r²SCAN on HSE06 geometries run on wurtzite GaN, boron at the gallium position next to interstitial beryllium, charge +1, spin 1/2, about Cs symmetry, nucleus: B with 3 N at 1.51 to 1.65 Å and 1 Be at 1.89 Å, part of the defect and with the most spin (remark: this charge is never the stable one; in a test radical the isotropic part was over 25% off the all-electron value) finished: isotropic hyperfine parameter a for ¹¹B = 275 MHz, ¹¹B anisotropic hyperfine constant b (A∥ = a + 2b) = 34.1 MHz
r²SCAN molecular dynamics run on clean W(110) surface after addition of 7.1 H/nm², recoil ejection of W from the surface, kick along the outward normal to the W atom, which has 10 W-W and 3 W-H bonds to the surface and lies 1.07 Å below the highest atom, 0.85 nm² cell at 0 K, one trajectory after a recoil of 11.34 eV finished: outward normal displacement of W at t = 166.67 fs = 3.51 angstrom, outward normal displacement of W at t = 216.58 fs = 4.01 angstrom, outward normal displacement of W at t = 272.83 fs = 4.51 angstrom
LAK on r²SCAN geometries run on amorphous In-Zn-O with In:Zn = 5:1, In atom (bonded to 5 O at 2.06 to 2.30 Å) (the higher in coupling of 2 such), defect-free, quenched sample 5 (remark: such values missed their lab check, which had only other elements; a learned potential made the glass) finished: C_Q(¹¹⁵In) = 213 MHz
r²SCAN+rVV10 run on GaAlSb2 [P-4m2], germanium at the aluminum position, an ordered alloy finished: Bader charge on Ge for defect charge state q = +1 = 0.04 e